DFT results

Q: What does HSE06 give for a F_N-Al_Ga pair in wurtzite GaN (space group P63mc) (charge +1, spin 1/2, about Cs symmetry, nucleus: Ga with 4 N at 1.94 to 1.95 Å, 3.13 Å from the atom with the most spin, mean of 2 alike) (remark: this charge is never the stable one; the sign means little, as η is near 1)?
A: The quadrupole coupling eQVzz/h of ⁶⁹Ga is -3.57 MHz and the field-gradient asymmetry η is 0.93.